Crystal  Symmetry  Case  Functional  Remark  Substitution energy [eV]
ordered inverse spinel dizinc titanate  -  Hf_Ti, 1 of 4 replaced  vdW-DF2  doubtful: it includes the strain energy of another functional's geometry  -1.16
Be2HgZnTe4  P3m1  Sb_Te (next to 1 Be and 3 Zn), 1 of 16 replaced  PBEsol  -  1.10
W2SeTe3  -  Cl_Te (site 1 of 3) in a sheet, 1 of 18 replaced  r2SCAN  doubtful  0.29
Sr2Ca6Ir  Fm-3m  Pt_Ir, 1 of 4 replaced  PET-MAD-S 1.6 (machine-learned potential)  -  -1.13